{"formula": "Bi₂Te₃", "sg": "R3̄m", "case": "(0001)-oriented surface", "xc": "r2SCAN+rVV10", "ionization energy [eV]": 5.66, "observed": "Bi2Te3 (R-3m): ionisation energy = 5.3 eV (photoemission threshold)"}
{"formula": "Ti₄CN₃", "sg": "R3̄m", "xc": "r2SCAN, from the optical spectrum", "free-carrier plasma energy [eV]": 6.31}
{"formula": "TaZn₂Ga", "sg": "P4/mmm", "xc": "r2SCAN", "density ρ [g/cm^3]": 10.67, "E_compound − E_competing phases [meV atom⁻¹]": -4, "atomization energy per atom [eV atom⁻¹]": 3.62, "total DOS at the Fermi energy [per eV per atom]": 0.18}
{"formula": "NaBa₂O", "sg": "Cmme", "xc": "r2SCAN+rVV10, with independent particles", "imaginary refractive index k of the film at 248 nm": 0.63, "n_film(248 nm)": 1.16}
{"formula": "La₂BiN", "sg": "P4/nmm", "case": "(001)-oriented surface", "xc": "r2SCAN+rVV10", "E_vac − EF [eV]": 3.61}
{"formula": "CuGaF6", "sg": "R-3", "xc": "r2SCAN+U", "net magnetic moment μ [μB per atom]": 0.00}
{"formula": "Na₂Sn₄O₉", "sg": "P3̄c1", "xc": "r2SCAN", "maximum zone-center phonon frequency without the nonanalytic correction [1/cm]": 740, "position of the strongest Raman peak between 120 and 400 cm⁻¹ [1/cm]": 355, "scattering efficiency S of the strongest band at Raman shifts from 120 to 400 cm⁻¹ [10⁻⁹ per cm and steradian]": 87.2, "peak area of the strongest Raman mode in the 120–400 cm⁻¹ region normalized to the area of the entire spectrum [%]": 21, "total Raman scattering efficiency in the 120–400 cm⁻¹ range (excluding LO modes) [10⁻⁹ per cm and steradian]": 162.9}
{"formula": "Ti3GaN", "sg": "Cmcm", "xc": "r2SCAN", "ρel-ph (T = 300 K, lowest-resistivity direction) [μΩ-cm]": 15.63, "resistivity anisotropy ρ_max/ρ_min": 6.72, "phonon-limited resistivity at 77 K from the Ziman formula (r2SCAN) [μΩ-cm]": 2.72, "temperature coefficient of the phonon-limited resistivity at 300 K in r2SCAN [% per K]": 0.410, "Drude momentum relaxation time at T = 300 K calculated with r²SCAN [fs]": 11.7, "r2SCAN plasma frequency [eV]": 3.73}
{"formula": "KScS₂", "sg": "R3̄m", "xc": "r2SCAN+rVV10", "density ρ [g/cm^3]": 2.71, "E_compound − E_competing phases [meV atom⁻¹]": -102, "atomization energy per atom [eV atom⁻¹]": 4.88}
{"formula": "LiTaTeO₆", "sg": "R3", "xc": "r2SCAN, at 300 K with vibrations", "r2SCAN volume at 300 K including vibrational effects [Å^3/atom]": 11.46}
{"formula": "La3InO6", "sg": "Cmc21", "xc": "r2SCAN", "net magnetic moment μ [μB per atom]": 0.00}
{"formula": "rock-salt NiO", "case": "temperature: 300", "xc": "Boltzmann equation in r2SCAN+U", "mean fractional linewidth ⟨Γ/ω⟩ at T = 300 K from the r2SCAN+U phonon Boltzmann equation [%]": 1.29, "wave-like tunneling fraction of the lattice thermal conductivity at 300 K from the Boltzmann transport equation with r2SCAN+U [%]": 0.33}
{"formula": "CrVMoO₇", "sg": "P1̄", "xc": "Boltzmann equation in r2SCAN+U", "remark": "without scattering by spins", "ratio of κph along the most conductive direction to that along the least conductive (300 K, Boltzmann equation, r²SCAN+U)": 1.51, "lowest directional κL at 300 K (r2SCAN+U, phonon BTE) [W/m-K]": 2.06, "average κ_lat (r2SCAN+U, 300 K) [W/m-K]": 2.50}
{"formula": "ordered In₀.₇₅Ga₀.₂₅As", "sg": "P4̄3m", "case": "(310)-oriented surface", "xc": "r2SCAN+rVV10", "surface energy per unit area [J/m²]": 0.62}
{"formula": "Li₆Cd₃In", "sg": "P2₁/m", "xc": "r2SCAN, from the Fermi surface", "mean intraband plasma frequency [eV]": 5.05}
{"formula": "Y₃Au₇Ga₄", "sg": "C2/m", "xc": "anisotropic Eliashberg theory in r2SCAN", "anisotropic Migdal–Eliashberg critical temperature Tc calculated with r²SCAN [K]": 2.2}
{"formula": "K₃Ta₇O₁₉", "sg": "P6₃/m", "xc": "r2SCAN+rVV10", "density ρ [g/cm^3]": 7.86, "atomization energy per atom [eV atom⁻¹]": 6.79}
{"formula": "HgIn₄As₄Se", "sg": "R3m", "case": "temperature: 300, grain: 20, mass of: Hg, mass: 114.8", "xc": "Boltzmann equation in r2SCAN+rVV10, with Hg's mass set to 114.8", "remark": "without scattering by electrons", "orientation-averaged phonon thermal conductivity at 300 K from the Boltzmann transport equation using r²SCAN and a modified mass for one element [W/m-K]": 3.05, "maximum directional κL at 300 K from the r2SCAN phonon Boltzmann transport equation with one element's mass modified [W/m-K]": 3.75, "lattice thermal conductivity along the least conductive direction at 300 K (BTE, r2SCAN, one element's atomic mass modified) [W/m-K]": 1.63, "r2SCAN-BTE phonon thermal conductivity anisotropy factor (highest/lowest direction) at 300 K after changing the atomic mass of one element": 2.30, "direction-averaged κL at 300 K without isotope scattering (r2SCAN phonon BTE, modified atomic mass for one element) [W/m-K]": 3.05, "BTE-calculated LTC along the a axis at 300 K using r2SCAN with one element assigned a different mass [W/m-K]": 3.75}
{"formula": "GdSnTe", "sg": "P4/nmm", "xc": "r2SCAN", "remark": "the magnetic order is undecided", "maximum on-site magnetic moment [Bohr magnetons]": 7.09, "saturation magnetic polarisation Js [T]": 0.00, "abs(P(EF)) [%]": 0.00, "E(lowest non-FM order) − E(FM) [meV per magnetic atom]": -2}
{"formula": "cubic perovskite SrFeO3", "sg": "Pm-3m", "xc": "Meep, on r2SCAN", "extinction ratio of the wire-grid polariser at a wavelength of 248 nm [dB]": 3.5, "TM transmittance of the wire-grid polarizer at 248 nm [%]": 56}
{"formula": "Sr₂CaBN₃", "sg": "P4/mmm", "xc": "r2SCAN's bands fitted to HSE06's (with spin-orbit coupling)", "Eg used (HSE06+SOC) [eV]": 1.74}
{"formula": "ZnMoTeO₆", "sg": "P2₁2₁2", "xc": "r2SCAN+rVV10", "net magnetic moment μ [μB per atom]": 0.00}
{"formula": "Tl₂Ti₂O₅", "sg": "C2/m", "case": "element: O, site: O3", "xc": "the Bethe-Salpeter equation for an X-ray absorption spectrum (on r2SCAN's bands)", "remark": "at one of O's 3 sites", "BSE-calculated cross-section σ at the first peak of the oxygen K-edge NEXAFS spectrum [Mb]": 2.05}
{"formula": "Sc6FeTe2", "sg": "P-62m", "xc": "r2SCAN, with independent particles", "imaginary refractive index k of the film at 248 nm": 1.95, "n_film(248 nm)": 2.08}